Computed values

Cu substituting for Si at the coincidence interface of tetragonal MoSi2(110) with Ti-terminated TiN(111) (substituting on the most compressed Si site, one solute atom per 0.71 nm², matched at 4:9 surface cells, rotated by 0.1°, TiN strained by 0.9% and 0.6%) was studied in DFT-r2SCAN (remark: not checked against measurements; an idealized interface, with no sites tried inside the TiN), where its segregation energy from a substitutional site in bulk MoSi2 (negative if bound) equals -0.32 eV.